Computed values

Q: What does r2SCAN with semicore states give for an O atom (bonded to 2 In and 2 Zn at 2.01 to 2.18 Å) in amorphous mixed oxide of indium, gallium and zinc in the atomic proportions 5:1:6 (undefected host, quenched structure no. 7) (remark: such values missed their lab check; a learned potential made the glass)?
A: The ¹⁷O quadrupole coupling constant (C_Q) is -2.46 MHz.

Q: What does r2SCAN give for an In atom (bonded to 5 O; to 6 O without the defect; 2.60 Å from the defect) at interstitial H (charge -1; as a hydroxyl; nearest metals Ga at 2.4 Å, Ga at 2.5 Å, In at 2.6 Å, In at 2.9 Å and Ga at 3.3 Å) in amorphous In-Ga-Zn oxide (In:Ga:Zn = 3:2:1) (remark: such values missed their lab check, which had only other elements; a learned potential made the glass; metals trap two of the electrons, and in HSE06 such forms are almost never as stable as charge +1)?
A: The ¹¹⁵In NQCC (C_Q) is -262 MHz and the quadrupole asymmetry parameter η is 0.81.